1. ordered GaSe₀.₅S₀.₅ (R3m), 2D form, 1 ML: r2SCAN+D3(BJ) (remark: doubtful) electron affinity 3.75 eV
2. (010) PbGeO₄ surface (Cmmm), film thickness 6.9 Å: DFT (PBE) electron affinity 7.21 eV
3. (112̄0) wurtzite InSb surface, film thickness 7.0 Å: hybrid DFT (HSE06) electron affinity 4.02 eV; vs observed: InSb (zincblende, F-43m): electron affinity = 4.69 eV (300 K)
4. (010) ordered PbS₀.₈Te₀.₂ surface (C2/m), film thickness 6.5 Å: DFT (PBE) electron affinity 4.26 eV
5. AlCl₃ (C2/m), 2D form, 2 monolayers: r2SCAN+rVV10 electron affinity 2.19 eV
6. InGaPSb (P3m1), (11-20) surface, 8.4 Å film: DFT (PBEsol) electron affinity 3.93 eV
7. SnZr₂HfSe₈ (C2/m), 2D form, 2 monolayers: PBE+D3(BJ) electron affinity 5.62 eV
8. (100) Li₃PS₄ surface (I4̄2m), film thickness 13.9 Å: DFT (r2SCAN) electron affinity 3.49 eV
9. W₃S₅Te (Cm), 2D form, 2 monolayers: DFT (LDA) (remark: doubtful) electron affinity 3.62 eV
10. ScSbSe2Te (R3m), sheet, 1 layer: hybrid DFT (HSE06) (remark: doubtful) electron affinity 4.64 eV
11. (112̄0) Al₄P₂AsSb surface (R3m), film thickness 8.1 Å: hybrid DFT (HSE06) electron affinity 4.02 eV
12. ordered GeS₀.₅Se₀.₅, 2D form: revPBE (remark: doubtful) electron affinity 3.07 eV
13. SnO (Pnma), 2D form, 2 monolayers: optB88-vdW electron affinity 3.09 eV; vs observed: SnO (P4/nmm): electron affinity = 3.8 eV (printed film about 4 nm thick, UPS)
14. In2SSe2 (Cm), sheet, 1 layer: DFT (LDA) (remark: doubtful) electron affinity 5.53 eV
15. AlIn5TeSe3S2, sheet: HSE06@PBE (remark: doubtful) electron affinity 3.97 eV
16. (110) anatase-type IrO₂ surface, film thickness 5.5 Å: r2SCAN+D3(BJ) electron affinity 5.46 eV
17. (112̄0) B₄N₃P surface (P3m1), film thickness 4.0 Å: DFT (LDA) electron affinity 5.05 eV
18. (100) Ga₃AsSb₂ surface (Imm2), film thickness 8.6 Å: HSE03 electron affinity 3.77 eV
19. (100) Ba₂K₅Sb₃ surface (I4/mmm), film thickness 11.6 Å: DFT (PBEsol) electron affinity 2.24 eV
20. (100) alpha-PbO2-type GeO₂ surface, film thickness 8.6 Å: DFT (PBEsol) electron affinity 6.65 eV
21. (0001) Pt₃Mg₂O₈ surface (R3̄m), film thickness 9.7 Å: HSE06@PBE electron affinity 4.80 eV
22. (110) Sc₂YN₃ surface (I4/mmm), film thickness 4.6 Å: DFT (PBE) electron affinity 2.51 eV
23. zabuyelite (Li₂CO₃), (001) surface, film thickness 5.8 Å: DFT (PBE) electron affinity 1.02 eV
24. (112̄0) Cd₅S₃SeTe surface (R3m), film thickness 8.5 Å: DFT (PBEsol) electron affinity 4.26 eV
25. Bi3SbSeTe5 (Cm), (010) surface, 4.3 Å film: DFT (PBEsol) electron affinity 3.60 eV
26. ordered Ga₀.₅Al₀.₅N, (112̄0) slab, with a thickness of about 8 Å: HSE06@PBE electron affinity 3.16 eV
27. (112̄0) Be₂Cd₂S₃Te surface (P3m1), film thickness 7.8 Å: DFT (PBEsol) electron affinity 3.75 eV
28. (112̄0) GeSiCSn surface (R3m), film thickness 7.5 Å: DFT (PBEsol) electron affinity 4.38 eV
29. (001) rock-salt SrO surface (Fm3̄m), film thickness 10.4 Å: LAK electron affinity 1.15 eV; vs observed: SrO (Fm-3m): electron affinity = 1 eV
30. BAlAsSb (R3m), (11-20) surface, 7.8 Å film: DFT (r2SCAN) electron affinity 4.35 eV
31. (112̄0) CuPt-ordered Ga₀.₅Al₀.₅As surface (R3m), film thickness 6.0 Å: DFT (r2SCAN) electron affinity 4.94 eV
32. (110) LaSO surface (Cmce), film thickness 10.9 Å: PBE+D3(BJ) electron affinity 1.89 eV